DFT results

We ran PET-OMat-S (machine-learned potential) on MgHfIrAl (F-43m) (remark: without LO-TO splitting) and found that its top zone-centre optical mode is 326 1/cm.